DFT results

compound; space group; system; functional; calculated band-gap energy [eV]
trigonal CaMg2Sb2; P-3m1, no. 164; biaxially strained by +1.5% in the (0001) plane; GW (G₀W₀@PBEsol); 1.24
cubic NaBiHf2O6; Fm-3m, no. 225; -; GGA-PBEsol; 0.99